Simulation summary

Rh (Fm-3m), cleavage through a sheet of Mo on Rh sites in the (111) plane, 4.0 Mo per nm² or 1 per 4 primitive cells of the plane, neutral cell, cut between atomic planes 2.19 Å apart
functional: r2SCAN+rVV10 on r2SCAN geometries
remark: not checked against measurements; r2SCAN probably overstates the clean faces' magnetism
ideal work of separation to form two relaxed surfaces: 5.59 J m-2

monoclinic HfO2 (P21/c), Br on O's site, charge 0, spin 1/2, on the O site with 3 Hf at a mean 2.08 Å, about C1 symmetry, nucleus: O with 4 Hf at 2.08 to 2.29 Å, 2.08 Å from the atom with the most spin
functional: r2SCAN on HSE06 geometries
remark: in a test radical the isotropic part was over 25% off the all-electron value
isotropic ¹⁷O hyperfine constant A_iso: -4.48 MHz
¹⁷O anisotropic HFCC A_aniso (A∥ = A_iso + 2A_aniso): -6.74 MHz

β-Ga2O3 (C2/m) containing P_Ga defects at 6.3×10²⁰ cm⁻³ (1.67% of all Ga sites), periodic array of neutral dopants, site beside 4 O, at the undoped r2SCAN lattice, site symmetry m, no spin-orbit coupling
functional: r²SCAN
remark: not checked against measurements
Fermi energy measured from the bottom of the conduction band for rigid filling of the undoped host bands with as many electrons: 1.212 eV
DOS at the Fermi level in the rigid-band approximation (undoped host, same electron density): 2e+21 per eV per cm³

aqueous cleavage of the Si-O bond of Si-OH at a corner of the cage Si4O6, whose other corners bear H (a cluster model of SiO2) by H3PO4, 3 further explicit waters, etchant at 1 mol/L, associative path
functional: LC-ωPBE-D3(BJ)/SMD//B3LYP-D4
remark: this method missed its lab check
Gibbs free energy of the reactant complex relative to the separated reactants at 25 °C: 8.2 kJ mol⁻¹
free energy of the Si–O bond-forming transition state TS1 relative to the isolated reactants at 25 °C: 40.1 kJ mol⁻¹

amorphous Ga-Zn oxide (Ga:Zn = 1:5), 13 O atoms (those within 4 Å of the defect) at an O vacancy (charge 0; the missing O was bonded to 1 Ga and 3 Zn; nearest metals Ga at 1.5 Å, Zn at 1.6 Å, Zn at 2.7 Å, Zn at 2.8 Å and Zn at 3.1 Å)
functional: r²SCAN
remark: not checked against measurements; a learned potential made the glass
mean O 1s ΔBE (initial state, same atoms, defective minus defect-free): -0.17 eV

O-deficient site (V_O) with added N close to the a-HfO2/a-SiO2 interface, 1.2 Å into the amorphous HfO2 from interface 1
functional: r²SCAN
remark: one site in one model; a nearby site is lower; a lower state of another sort isn't counted; a lower structure may be missing; the passivant doesn't stay bonded at the defect; includes a wider rearrangement of the stack; an unsure charge correction; not checked against measurements
binding energy of N relative to a free N atom (positive if bound), Fermi level at the VBM of amorphous HfO2: 5.40 eV

CdTe (F-43m), in shear on (110) along [001], other stresses relaxed
functional: r²SCAN
strain energy at 21% shear strain: 103.3 meV/atom
strain energy at 24.5% shear strain: 150.5 meV/atom
strain energy at 25.4% shear strain: 169.8 meV/atom

bare Mo(110) surface, band of the bend of CH bonded to two C and Ru (mixed with the bend of CH bonded to two C and two Mo; the 6th highest in wavenumber of 6 such; 4 modes per cell) at the reacting site after the step RuCp2 → Ru(C5H5)* + C5H5*, 1.1 nm² cell
functional: rev-vdW-DF2
remark: such values missed their lab check in r2SCAN+rVV10; the product may have lower forms
intensity-weighted mean harmonic frequency: 761 cm^-1

formation of SiH2I* and I* from SiH2I2* on the Ni/Si-terminated NiSi(111) slab with Cl preadsorbed at an areal density of 6.9 nm⁻², 1.16 nm² cell
functional: optB88-vdW//rev-vdW-DF2
remark: the same calculation in rev-vdW-DF2 missed its lab check on clean surfaces' barriers; the barrier may be too low, as DFT didn't follow the whole path
reverse activation barrier from the separately adsorbed products: 1.57 eV
transition-state level on the energy profile, with the gas-phase reactant as zero: 0.79 eV

ordered Hf0.5Zr0.5O2 (Pc, No. 7), nitrogen at an interstitial site, net spin 0 μB at charge +3 and 1 μB at charge +2, in a metastable form at charge +3
functional: DD-r2SCAN
remark: such values missed their lab check
0 K emission peak width (FWHM) for capture of a CBM electron by the +3 charge state: 0.53 eV

bare a-InGaZnO4, one impact of a neutral 5 eV H atom, incident along the normal, aimed at a point 0.1 Å from the highest In atom, on a line that passes 1.69 Å from O at the top and 0.10 Å from In 1.2 Å below the top, slab at 0 K, at the moment of the greatest force on the projectile
functional: PBEsol on r2SCAN geometries
remark: not checked against measurements; one trajectory, not a mean; a learned potential made the glass
E_pot relative to the resting slab plus the isolated projectile: 4.63 eV

clean AlN(000-1) with a 2×2 Al-adatom reconstruction, reaction N2H4(g) → NH2* + NH2* (dissociative adsorption; NH2 goes to the Al adatom and NH2 to the N rest atom) at an adatom and the nearest rest atom (bare Al and bare N), 1.00 nm² cell
functional: r2SCAN+rVV10
d(N–Al) at the TS (bond formed): 1.88 Å
TS distance between the two N atoms that become bonded: 2.27 Å
transition-state interatomic distance of the N–N bond broken in the reaction: 2.11 Å
lower bound on the imaginary frequency of the transition state: 478 cm^-1

IrSi (Pnma, No. 62), sodium replacing silicon, rich limits set by the pure elements or spontaneous vacancies, ignoring other compounds
functional: PBEsol on r2SCAN geometries
remark: not checked against measurements; may not be converged with the cell's size
dissolution energy of Na from bulk Na (Ir-rich): 2.40 eV
dissolution energy of Na from bulk Na (Si-rich): 3.85 eV

*CHCHCHCHCCH → *CHCCHCHCHC + *H over Cu(111)
functional: rev-vdW-DF2
remark: this method missed its lab check
activation energy from the adsorbed reactant: 0.58 eV

pristine Co(0001), Cl atom (in Cl4W; bonded to W, and to 2 Co of the surface; Cl-W 2.40 Å, Cl-surface Co 2.53 to 2.61 Å) of reacted WCl6 (split into Cl4W (on Co) and 2 × Cl (on Co)), coverage 1.19 per nm²
functional: PBEsol ΔSCF on r2SCAN+rVV10 geometries
remark: its lab check passed, but had no case like this; other products may be lower
E_B(Cl 2p3/2) (E_F = 0, calibrated to one experimental line): 198.92 eV

pristine Ir(111), C atom (in C8H13Pt; bonded to H and 2 C, and to Ir of the surface; one of 2 alike) of the adsorbed product of the step Pt(MeCp)Me3 → Pt(MeCp)Me2* + Me*, coverage 0.98 per nm²
functional: RPBE ΔSCF on r2SCAN+rVV10 geometries
remark: not checked against measurements; the product may have lower forms
core-level C 1s binding-energy shift (relative to C bonded to H, 2 C and Pt in gaseous Pt(MeCp)Me3, C-C 1.43 Å, C-Pt 2.33 Å, after adding the adsorbate-free surface's work function): -0.87 eV

Co_3 cluster on the clean RuAl(110) surface, lowest form found, unreacted with the surface
functional: GGA-PBEsol
remark: the same calculation in r2SCAN+rVV10 missed its lab check
cluster binding energy per atom vs. separated adatoms on the surface (positive = bound): 0.13 eV
detachment energy of one atom to an isolated adatom: 0.42 eV
excess energy per atom relative to the bulk metal: 0.97 eV
cohesive energy per atom of the adsorbed cluster, including its bonding to the surface, vs. free atoms (positive = bound): 4.85 eV

amorphous Ga-Zn oxide (Ga:Zn = 1:2), Ga atom (bonded to 4 O; 2.59 Å from the defect) at interstitial H (charge +1; as a hydroxyl; nearest metals Zn at 2.3 Å, Zn at 2.5 Å, Ga at 2.6 Å, Zn at 2.8 Å and Zn at 2.9 Å)
functional: LAK on r2SCAN geometries
remark: such values missed their lab check; a learned potential made the glass
C_Q (e²qQ/h) of ⁷¹Ga: 17.3 MHz

H interstitial at the coincidence-site interface between θ-CuAl2(001) (Al-terminated) and WC-type TaN(0001) (N-terminated), one solute atom per 1.08 nm², matched at 3:15 surface cells, rotated by 15°, TaN strained by 0.1% and -3.7%
functional: RPBE
remark: not checked against measurements; an idealized interface, with no sites tried inside the TaN
lowest segregation energy relative to an interstitial site in bulk CuAl2 (negative = favored): -0.44 eV

addition of one C2H3O2⁻ ligand to [Cd(C2H3O2)(H2O)6]⁺ in water to form neutral [Cd(C2H3O2)2(H2O)3] with loss of 3 H2O, ligand, in any protonation state: acetate
functional: ωB97M-V/C-PCM//B3LYP-D4 with no outer waters
remark: the same calculation in ωB97M-V/SMD missed its lab check
log10 of the stability constant at 25 °C: 11.8

pristine W(110), C atom (bonded to 3 H and N; C-N 1.44 Å; one of 4 alike) of intact adsorbed Sn(NMe2)4, coverage 0.88 per nm²
functional: r2SCAN ΔSCF on r2SCAN+rVV10 geometries
remark: not checked against measurements; at best metastable, as a reacted form is lower
C 1s BE shift vs. C bonded to 3 H and N in Sn(NMe2)4(g) (WF of adsorbate-free surface added): -1.01 eV
initial-state ΔBE of C 1s (reference: C bonded to 3 H and N in Sn(NMe2)4 vapor, work function of the adsorbate-free surface added): 0.89 eV
final-state (screening) part of the C 1s shift (relative to C bonded to 3 H and N in gaseous Sn(NMe2)4, after adding the adsorbate-free surface's work function): -1.90 eV

gas-phase oxidative addition NbCp(CO)3 + H2O → NbHCp(OH)(CO)3
functional: transition-state theory with Eckart tunneling on ωB97M-V//ωB97X-D3(BJ)
remark: this method missed its lab check on rates; may be far slower at low pressure
high-pressure-limit log₁₀(reaction efficiency per collision) at 100 °C: -8.1
high-pressure-limit log₁₀(reaction efficiency per collision) at 200 °C: -7.4
high-pressure-limit log₁₀(reaction efficiency per collision) at 300 °C: -6.9
high-pressure-limit log₁₀(reaction efficiency per collision) at 400 °C: -6.4

near-interface Zn_Hf in an a-HfO2/a-InGaZnO4 stack, 0.5 Å into the amorphous HfO2 from interface 2, at a site bonded to 8 O, Fermi level at the VBM of amorphous InGaZnO4, against hcp Zn and hcp Hf
functional: r²SCAN
remark: one site in one model; includes a wider rearrangement of the stack; not converged with the cell's size; not checked against measurements
formation energy of the +2 charge state: 8.53 eV
formation energy of the +1 charge state: 8.94 eV

amorphous In2O3, In atom (bonded to 7 O; 3.89 Å from the defect) at an O vacancy holding one H (charge -1; as H on metal; the missing O was bonded to 3 In; nearest metals In at 1.7 Å, In at 1.9 Å, In at 2.2 Å, In at 3.3 Å and In at 3.7 Å)
functional: LAK on r2SCAN geometries
remark: such values missed their lab check, which had only other elements; a learned potential made the glass; the structure isn't a minimum in HSE06; it may ionize in a larger cell; metals trap two of the electrons, and in HSE06 such forms are almost never as stable as charge +1; the sign means little, as η is near 1
C_Q (e²qQ/h) of ¹¹⁵In: 141 MHz

amorphous In-Ga-Zn oxide (In:Ga:Zn = 1:1:2), O atom (bonded to 1 In, 1 Ga and 2 Zn; 3.48 Å from the defect) at interstitial H (charge -1; as a hydroxyl; nearest metals Zn at 2.5 Å, Zn at 2.5 Å, Zn at 2.7 Å, Ga at 2.8 Å and In at 3.1 Å)
functional: LAK on r2SCAN geometries
remark: such values missed their lab check; a learned potential made the glass; it may ionize in a larger cell; metals trap two of the electrons, and in HSE06 such forms are almost never as stable as charge +1; includes a lasting rearrangement of the glass
nuclear quadrupole coupling constant C_Q of ¹⁷O: 3.50 MHz

product-side complex on the gas-phase ligand-exchange pathway from SiHCl(CH3)2 + Al(CH3)3 to SiH(CH3)3 + Al(CH3)2Cl, singlet
functional: ωB97X-D3(BJ)
r_Si–Cl (bond cleaved in the reaction): 3.63 Å
Mayer bond order of the Si–Cl bond broken in the reaction: 0.03
r_Al–C (bond cleaved in the reaction): 3.65 Å
Mayer bond order of the Al–C bond broken in the reaction: 0.00
distance between the Si and C atoms that become bonded in the reaction: 1.86 Å
Si–C Mayer BO (bond made in the reaction): 1.16

monoclinic Ga2O3, tungsten replacing gallium, charge 0, spin 3/2, on the Ga site with 6 O at a mean 2.00 Å, about Cs symmetry, nucleus: Ga with 4 O at 1.83 to 1.87 Å, 3.33 Å from the atom with the most spin
functional: PBEsol on HSE06 geometries
remark: rough, as it's sensitive to the k-mesh; the isotropic part lacks core polarization
gallium-69 contact hyperfine constant: 9.04 MHz
dipolar hyperfine coupling T(⁶⁹Ga) (A∥ = A_iso + 2T): 0.49 MHz

wurtzite GaN (P63mc, No. 186), cadmium replacing gallium complexed with silicon replacing gallium, in its lowest form at each charge
functional: HSEsol
remark: not checked against measurements
Ω_rel at q = 0: 2.6 Å^3
rate of change of formation energy with (001) in-plane biaxial tensile strain at charge 0: -62 meV/%
lowest slope of formation energy vs. tensile strain among defect orientations, uniaxial stress along [100], charge 0: -35 meV/%
maximum ∂E_form/∂ε over orientations, uniaxial tension along [100] with lateral relaxation, charge state 0: -12 meV/%

a Si dangling bond (backed by two C and one N) with Al in place of the Si near the interface of nitrided SiO2 on 4H-SiC(11-20), 0.7 Å into the 4H-SiC from interface 2
functional: HISS
remark: one site in one model; the same calculation in HSE06 missed its lab check
E(0/-1) − E_V in terms of the 4H-SiC valence band edge: 3.60 eV

CdTe (F-43m) with Li on 3.12% of the Cd sites (4.5×10²⁰ cm⁻³), periodic array of neutral dopants, at the undoped r2SCAN+rVV10 lattice, no spin-orbit coupling
functional: TASK on r2SCAN geometries
remark: not checked against measurements
computed forbidden energy gap of the dopant-free host: 1.981 eV

O-atom transfer RhH(PF3)3(g) + N2O(g) → RhH(O)(PF3)3(g) + N2(g)
functional: r2SCAN-D4//ωB97X-D3(BJ)
remark: the same calculation in ωB97M-V missed its lab check on activation energies; a far lower saddle may exist
enthalpy change from the isolated reactants to the transition state of step 1 of 2 on the S = 1 surface at 298 K: 167.9 kJ mol⁻¹

shorted MIM capacitor with a wurtzite Ga0.67Sc0.33N(0001) dielectric and Ta(110) electrodes, 8 cation planes thick, ordered alloy with zigzag chains of the rarer cation, bcc Ta strained to fit the film, single domain, planes counted from the interface that the polarization points away from
functional: r2SCAN+rVV10
remark: not checked against measurements; the electrode is strained by up to 6.4%; an interface reacted
DOS at the Fermi level in cation layer 7: 0.040 per eV per cation
DOS at the Fermi level in cation layer 8: 0.14 per eV per cation